Calculations on an H atom (neighbours Zn at 1.62 Å (which has 3 O), Ga at 1.68 Å (4 O); nearest O at 2.46 and 2.48 Å) at interstitial H (charge -1; as H on metal; nearest metals Zn at 1.6 Å, Ga at 1.7 Å, Zn at 3.0 Å, Zn at 3.2 Å and Ga at 3.3 Å) in InGaZnO4 with an amorphous structure with r²SCAN (remark: such values missed their lab check, which had only other elements; a learned potential made the glass; usually not the lowest form at this charge) yield a ²H C_Q of 0.079 MHz and an electric-field-gradient (EFG) asymmetry η of 0.38.